Simulation summary

[DFT (PBEsol)] Mg2Rh (space group Cmcm): volume = 16.2 Å3/atom
[GFN1-xTB (tight binding)] B4AsP3 (space group P-43m): volume = 12.3 Å3/atom